Simulation summary

## MgHf2Al3 (P63/mmc)
r²SCAN results
avg. Bader charge (Mg): 1.52 e
avg. Bader charge (Hf): 0.71 e
avg. Bader charge (Al): -0.98 e